Calculated properties

| formula | symmetry | case | theory | remark | result |
|---|---|---|---|---|---|
| ordered Cs2Rb2Zn0.5Hg0.5Bi2 | C2/m | - | DFT (PBEsol) | - | bulk elastic modulus 10 GPa |
| Ti3Pt5 | P4/mmm | (110) surface, 11.7 Å film | r2SCAN+SOC | - | mean density of states in a window of roughly ±0.2 eV centred on EF 0.638 states/eV per atom |
| La3IrPd2Sn3 | P-62m | neutral Sn self-interstitial (Sn_i), 27-atom cell, from the pure elements | r2SCAN+SOC | doubtful: it includes the strain energy of another functional's geometry | formation enthalpy 2.56 eV |
| AgCuHgSiSe4 | I-4 | Bi substituting for Hg, 1 in 4 | HSE06 hybrid DFT | doubtful | total spin magnetic moment of the cell 0.250 μ_B; max. atomic spin moment ms 0.048 μ_B |
| SrYPb6 | Fm-3m | Ag substitutional on Pb (Ag_Pb), 1 in 24 | r2SCAN meta-GGA | doubtful | substitution energy E_sub 0.43 eV |
| KInGe2O6 | C2/c | P substituting for O (site 2 of 3), 1 in 24 | r2SCAN meta-GGA | - | unit cell dimension a 10.41 angstrom; b-axis length 9.558 angstrom; length of lattice vector c 5.775 angstrom; mean dopant-site bond length (CN = 2) 2.239 angstrom; ΔV_atom/V_atom 2.759 % |
| ordered Cd0.8Zn0.2Te | Cm | - | HSE06 hybrid DFT | - | unit cell dimension a 15.19 angstrom; b-axis length 4.575 angstrom; length of lattice vector c 11.23 angstrom; ρ 5.634 g/cm3; mean NN distance 2.771 angstrom; conventional unit cell angle β 119.4 ° |
| BaMg6Al2 | P4/mmm | - | HSE06 hybrid DFT | - | formation energy from the elements -0.09 eV atom⁻¹ |
| Zr4TiZn(101) surface | P4/mmm | 9.0 Å film | r2SCAN meta-GGA | - | mean NN distance 2.965 angstrom; geometric slab thickness excluding atomic radii 7.988 angstrom; minimum interatomic distance 2.912 angstrom |
| Si4C3Ge(100) surface | Pmn2_1 | 8.0 Å film | r2SCAN meta-GGA | - | conduction band minimum below the vacuum level 4.53 eV |
| Ti2FeCoSb2 | I-42d | - | PET-OMat-S (machine-learned potential) | without LO-TO splitting | top zone-centre optical mode 274 cm⁻¹ |
| Ag3SiTe4 | Pmn2_1 | neutral vacancy on the Te sublattice (V_Te) (site 2 of 3), 32-atom cell, from the pure elements | r2SCAN+SOC | doubtful: it includes the strain energy of another functional's geometry | formation enthalpy 1.45 eV |